| Formula | Space group | Functional | Elastic constant C$_{44}$ [GPa] | Elastic constant C$_{55}$ [GPa] | Elastic constant C$_{66}$ [GPa] |
|---|---|---|---|---|---|
| orthorhombic MnFe$_{2}$Al$_{3}$ | Pmmm | r2SCAN meta-GGA | 110 | 29.7 | 110 |